Calculated properties

Stillinger-Weber (force field) run on Hg₅SeTe₄ (I-4) finished: frequency of the lowest Γ-point optical mode (negative values denote imaginary frequencies) = 51.46 cm-1
LDA run on TaCuSn (P6₃/mmc) finished: frequency of the lowest Γ-point optical mode (negative values denote imaginary frequencies) = 69.08 cm-1
HSE06 run on MnCoRhSn (Pmmm) (remark: doubtful: it relaxed to a cell whose proportions differ from the given one's by over 8%) finished: frequency of the lowest Γ-point optical mode (negative values denote imaginary frequencies) = 107.4 cm-1
r2SCAN run on Ga₃AlN₃As (P3m1) finished: frequency of the lowest Γ-point optical mode (negative values denote imaginary frequencies) = 64.18 cm-1
PBEsol+D3(BJ)+U run on strontium zinc oxide (R-3m) finished: frequency of the lowest Γ-point optical mode (negative values denote imaginary frequencies) = 115.6 cm-1
PBEsol run on Ta₂CuPdAl₂ (C2/m) finished: frequency of the lowest Γ-point optical mode (negative values denote imaginary frequencies) = 87.89 cm-1
r2SCAN run on PdCuZn (I4mm), fixed PdAuZn cell finished: frequency of the lowest Γ-point optical mode (negative values denote imaginary frequencies) = 106.4 cm-1
PBEsol run on BaSrPdAg (Amm2), biaxially strained by -1% in the (001) plane finished: frequency of the lowest Γ-point optical mode (negative values denote imaginary frequencies) = 64.48 cm-1
optPBE-vdW run on tantalum disulfide (R-3m), -2.4% axial strain in the [1-100] direction finished: frequency of the lowest Γ-point optical mode (negative values denote imaginary frequencies) = 209.2 cm-1
r2SCAN run on Y2ZrScP2 (Immm), +1.6% biaxial strain in the (001) plane finished: frequency of the lowest Γ-point optical mode (negative values denote imaginary frequencies) = 122.2 cm-1
r2SCAN run on selenium dioxide (Fdd2) (remark: doubtful: two programs disagree under PBEsol) finished: frequency of the lowest Γ-point optical mode (negative values denote imaginary frequencies) = -129.1 cm-1
r²SCAN+D3(BJ) run on calcium hexafluorotitanate (Fm-3m) finished: frequency of the lowest Γ-point optical mode (negative values denote imaginary frequencies) = -29.31 cm-1, mean electronic dielectric constant ε∞ = 2.054, static refractive index n(0) averaged over directions = 1.433, birefringence (ne − no) = 0.000
PBEsol run on PbSi₃C₆ (Cm), at a pressure of 10 GPa finished: frequency of the lowest Γ-point optical mode (negative values denote imaginary frequencies) = 99.27 cm-1
SevenNet-l3i5 (machine-learned potential) run on SnPbSi (P3m1) (remark: doubtful: it relaxed to a cell whose proportions differ from the given one's by over 8%) finished: frequency of the lowest Γ-point optical mode (negative values denote imaginary frequencies) = 22.70 cm-1
PET-MAD-S 1.6 (machine-learned potential) run on Zn₅STe₄ (R3m) finished: frequency of the lowest Γ-point optical mode (negative values denote imaginary frequencies) = 32.72 cm-1
SevenNet-l3i5 (machine-learned potential) run on zinc-blende SiGe (F-43m), under uniaxial strain of +2.25% in the [110] direction, other dimensions fixed finished: frequency of the lowest Γ-point optical mode (negative values denote imaginary frequencies) = 324.2 cm-1
PBEsol run on In₃Ga₂AlN₆ (Pmm2) finished: frequency of the lowest Γ-point optical mode (negative values denote imaginary frequencies) = 76.63 cm-1, κl,avg (300 K) = 61.02 W m-1 K-1, mean κ_lat of the monoisotopic crystal at room temperature = 63.18 W m-1 K-1
r2SCAN run on AgInAt₄ (I-4) finished: frequency of the lowest Γ-point optical mode (negative values denote imaginary frequencies) = 20.93 cm-1
r2SCAN run on AgCu₂Sn₄ (R-3m) finished: frequency of the lowest Γ-point optical mode (negative values denote imaginary frequencies) = 53.90 cm-1
r2SCAN run on Cu₃Al (I4/mmm) finished: frequency of the lowest Γ-point optical mode (negative values denote imaginary frequencies) = 153.9 cm-1
PBEsol run on Ba₂CoZnO₂Se₂ (P3m1) (remark: not the ground state) finished: frequency of the lowest Γ-point optical mode (negative values denote imaginary frequencies) = 50.70 cm-1
r2SCAN run on YZrF₆ (Fm-3m), +1% axial strain in the [110] direction finished: frequency of the lowest Γ-point optical mode (negative values denote imaginary frequencies) = 49.85 cm-1
PBEsol run on Cu₂HgPbS₄ (I-42m), at a pressure of 4 GPa finished: frequency of the lowest Γ-point optical mode (negative values denote imaginary frequencies) = 41.11 cm-1
PET-OMat-S (machine-learned potential) run on CaLaAgTe₃ (P2₁/m) finished: frequency of the lowest Γ-point optical mode (negative values denote imaginary frequencies) = 38.19 cm-1, κl,avg (300 K) = 1.050 W m-1 K-1, mean κ_lat of the monoisotopic crystal at room temperature = 1.056 W m-1 K-1
r2SCAN run on Mg₂PbSiSb₄ (I-4), biaxially strained by +1.6% in the (001) plane finished: frequency of the lowest Γ-point optical mode (negative values denote imaginary frequencies) = 44.29 cm-1
PET-MAD-S 1.6 (machine-learned potential) run on MgZnRb₂F₆ (Fm-3m) finished: frequency of the lowest Γ-point optical mode (negative values denote imaginary frequencies) = 115.9 cm-1
HSE06 run on SnSi4Ge2C (Pm) finished: frequency of the lowest Γ-point optical mode (negative values denote imaginary frequencies) = 51.26 cm-1
PET-OMat-S (machine-learned potential) run on TiMoN (P4/nmm) finished: frequency of the lowest Γ-point optical mode (negative values denote imaginary frequencies) = 134.8 cm-1
MACE-MPA-0 (machine-learned potential) run on Pd3HfSe5 (R3) finished: frequency of the lowest Γ-point optical mode (negative values denote imaginary frequencies) = 43.90 cm-1
PBEsol run on ScGaAlN₃ (I4mm), at a pressure of 7.5 GPa finished: frequency of the lowest Γ-point optical mode (negative values denote imaginary frequencies) = 155.3 cm-1, κl,avg (300 K) = 9.564 W m-1 K-1, phonon thermal conductivity perpendicular to the c-axis at room temperature = 10.84 W m-1 K-1, c-axis κ_lat at room temperature = 7.018 W m-1 K-1, mean κ_lat of the monoisotopic crystal at room temperature = 9.587 W m-1 K-1
GFN1-xTB (tight binding) run on SnSi₉ (I-4) finished: frequency of the lowest Γ-point optical mode (negative values denote imaginary frequencies) = 98.96 cm-1
PBEsol run on hexagonal Mn₃Ge (P6₃/mmc), biaxially strained by +2.4% in the (0001) plane finished: frequency of the lowest Γ-point optical mode (negative values denote imaginary frequencies) = 117.7 cm-1